## Hf2CuB2 (Cmmm)
PET-OMAD-S (machine-learned potential) results
shear modulus (Hill average): 110.2 GPa
Young's modulus (Hill average): 270.6 GPa
Poisson's ratio (Hill average): 0.228
longitudinal speed of sound in a polycrystal: 5.152 km/s
transverse speed of sound in a polycrystal: 3.057 km/s
elastic Debye temperature: 434.8 K

## orthorhombic HfTi2N2 (Immm, orthorhombic)
PET-MAD-S 1.6 (machine-learned potential) results
shear modulus (Hill average): 127.3 GPa
Young's modulus (Hill average): 312.7 GPa
Poisson's ratio (Hill average): 0.229
longitudinal speed of sound in a polycrystal: 6.642 km/s
transverse speed of sound in a polycrystal: 3.940 km/s
elastic Debye temperature: 563.6 K

## orthorhombic Al3P2Sb (Imm2, orthorhombic)
PET-OMAD-S (machine-learned potential) results
shear modulus (Hill average): 36.68 GPa
Young's modulus (Hill average): 93.65 GPa
Poisson's ratio (Hill average): 0.277
Vickers hardness (empirical estimate): 5.538 GPa
longitudinal speed of sound in a polycrystal: 6.099 km/s
transverse speed of sound in a polycrystal: 3.389 km/s

## tetragonal Al2GeTe (I-42d, tetragonal)
PET-MAD-S 1.6 (machine-learned potential) results
shear modulus (Hill average): 31.83 GPa
Young's modulus (Hill average): 80.44 GPa
elastic constant C11: 83.59 GPa
elastic constant C12: 42.57 GPa
elastic constant C13: 42.89 GPa
elastic constant C33: 86.93 GPa

## hexagonal Ti6AgGe (P-6m2, hexagonal)
DFT (PBEsol) results
shear modulus (Hill average): 48.24 GPa
Young's modulus (Hill average): 129.0 GPa
elastic constant C11: 194.7 GPa
elastic constant C12: 116.0 GPa
elastic constant C13: 84.11 GPa
elastic constant C33: 233.9 GPa

## tetragonal LiK2AgO2 (I4/mmm, tetragonal)
PET-OMat-S (machine-learned potential) results
shear modulus (Hill average): 13.11 GPa
Young's modulus (Hill average): 34.60 GPa
elastic constant C11: 46.67 GPa
elastic constant C12: 7.83 GPa
elastic constant C13: 12.19 GPa
elastic constant C33: 183.0 GPa

## stannite-type Cu2CdSnSe4
DFT (PBEsol) results
shear modulus (Hill average): 21.32 GPa
Young's modulus (Hill average): 57.41 GPa
elastic constant C11: 79.62 GPa
elastic constant C12: 54.91 GPa
elastic constant C13: 53.41 GPa
elastic constant C33: 78.71 GPa

## tetragonal SrCu2SiS4 (I-42m, tetragonal)
DFT (PBEsol) results
shear modulus (Hill average): 21.71 GPa
Young's modulus (Hill average): 58.68 GPa
elastic constant C11: 118.3 GPa
elastic constant C12: 77.90 GPa
elastic constant C13: 58.39 GPa

## Mo6RuAlC4 (P-6m2)
PET-MAD-S 1.6 (machine-learned potential) results
shear modulus (Hill average): 98.14 GPa
Young's modulus (Hill average): 260.4 GPa
elastic constant C11: 351.1 GPa
elastic constant C12: 155.1 GPa
elastic constant C13: 211.1 GPa
elastic constant C33: 437.9 GPa

## Cs2NaP (P63/mmc)
SevenNet-l3i5 (machine-learned potential) results
shear modulus (Hill average): 9.18 GPa
Young's modulus (Hill average): 23.09 GPa
elastic constant C11: 25.47 GPa
elastic constant C12: 8.49 GPa
elastic constant C13: 10.89 GPa
elastic constant C33: 33.66 GPa

## orthorhombic CdZrO3 (Pnma, orthorhombic)
SevenNet-0 (machine-learned potential) results
shear modulus (Hill average): 63.95 GPa
Young's modulus (Hill average): 169.3 GPa
Poisson's ratio (Hill average): 0.324
longitudinal speed of sound in a polycrystal: 6.205 km/s
transverse speed of sound in a polycrystal: 3.169 km/s
elastic Debye temperature: 448.1 K

## tetragonal Zr4Si4Se3S (I4mm, tetragonal)
PET-OMAD-S (machine-learned potential) results
shear modulus (Hill average): 73.82 GPa
Young's modulus (Hill average): 181.8 GPa
highest zone-centre vibration of the computed cell: 361.2 cm⁻¹
energy of mixing from ZrSiS and ZrSiSe in the P4/nmm structure: 8.361 meV/atom
Poisson's ratio (Hill average): 0.232
longitudinal speed of sound in a polycrystal: 6.005 km/s

## orthorhombic La2OSe2 (Ibam, orthorhombic)
MACE-MPA-0 (machine-learned potential) results
shear modulus (Hill average): 27.22 GPa
Young's modulus (Hill average): 72.59 GPa
Poisson's ratio (Hill average): 0.333
longitudinal speed of sound in a polycrystal: 4.202 km/s
transverse speed of sound in a polycrystal: 2.101 km/s
elastic Debye temperature: 242.2 K

## MgTa2O6 (C2/m)
DFT (PBEsol) results
shear modulus (Hill average): 48.12 GPa
Young's modulus (Hill average): 127.0 GPa
Poisson's ratio (Hill average): 0.319
longitudinal speed of sound in a polycrystal: 5.013 km/s
transverse speed of sound in a polycrystal: 2.583 km/s

## AgCd2GaSe4 (I-42m)
PET-OMAD-S (machine-learned potential) results
shear modulus (Hill average): 17.24 GPa
Young's modulus (Hill average): 46.69 GPa
elastic constant C11: 68.53 GPa
elastic constant C12: 47.10 GPa
elastic constant C13: 46.18 GPa
elastic constant C33: 64.02 GPa

## LiCuHgSiS4 (I-4)
PET-MAD-S 1.6 (machine-learned potential) results
shear modulus (Hill average): 24.37 GPa
Young's modulus (Hill average): 64.02 GPa
elastic constant C11: 81.36 GPa
elastic constant C12: 51.22 GPa
elastic constant C13: 45.60 GPa
elastic constant C33: 70.39 GPa

## Sr6SnGeO2 (Fm-3m)
DFT-LDA results
shear modulus (Hill average): 42.77 GPa
Young's modulus (Hill average): 102.0 GPa
highest zone-centre vibration of the computed cell: 357.1 cm⁻¹
Poisson's ratio (Hill average): 0.193
longitudinal speed of sound in a polycrystal: 4.726 km/s
transverse speed of sound in a polycrystal: 2.916 km/s

## rhombohedral Mg2Cd2ZnTe5 (R3m, rhombohedral)
PET-OMAD-S (machine-learned potential) results
shear modulus (Hill average): 13.05 GPa
Young's modulus (Hill average): 35.22 GPa
elastic constant C11: 59.82 GPa
elastic constant C12: 30.29 GPa
elastic constant C13: 26.15 GPa
elastic constant C33: 66.62 GPa

## K2Ga2S2TeSe (Pm)
PET-MAD-S 1.6 (machine-learned potential) results
shear modulus (Hill average): 7.39 GPa
Young's modulus (Hill average): 18.60 GPa
Poisson's ratio (Hill average): 0.258
longitudinal speed of sound in a polycrystal: 2.712 km/s
transverse speed of sound in a polycrystal: 1.548 km/s
elastic Debye temperature: 159.9 K

## tetragonal CaPb4Se4S (I4/m, tetragonal)
PET-OMat-S (machine-learned potential) results
shear modulus (Hill average): 25.55 GPa
Young's modulus (Hill average): 65.07 GPa
elastic constant C11: 101.4 GPa
elastic constant C12: 27.39 GPa
elastic constant C13: 14.40 GPa
elastic constant C33: 115.2 GPa

## rhombohedral KMg2Cd2Sb3 (R-3m, rhombohedral)
PET-OMat-S (machine-learned potential) results
shear modulus (Hill average): 13.72 GPa
Young's modulus (Hill average): 34.98 GPa
elastic constant C11: 55.95 GPa
elastic constant C12: 22.97 GPa
elastic constant C13: 12.69 GPa
elastic constant C33: 34.83 GPa

## tetragonal Ge3C (P-4m2, tetragonal)
PET-OMAD-S (machine-learned potential) results
shear modulus (Hill average): 57.45 GPa
Young's modulus (Hill average): 145.4 GPa
elastic constant C11: 168.7 GPa
elastic constant C12: 61.87 GPa
elastic constant C13: 74.50 GPa
elastic constant C33: 170.8 GPa

## orthorhombic MgHg2Se3 (Cmc2_1, orthorhombic)
DFT (PBEsol) results
shear modulus (Hill average): 13.74 GPa
Young's modulus (Hill average): 37.71 GPa
Poisson's ratio (Hill average): 0.372
longitudinal speed of sound in a polycrystal: 3.205 km/s
transverse speed of sound in a polycrystal: 1.446 km/s

## Zr5Sn3O16 (P1)
rigid-ion Morse (force field) results
remark: doubtful: the cell isn't fully relaxed
shear modulus (Hill average): 135.8 GPa
Young's modulus (Hill average): 346.2 GPa
highest zone-centre vibration of the computed cell: 893.2 cm⁻¹
energy of mixing from ZrO2 and SnO2 in the Pbca structure: 3.117 meV/atom
Poisson's ratio (Hill average): 0.274
longitudinal speed of sound in a polycrystal: 8.152 km/s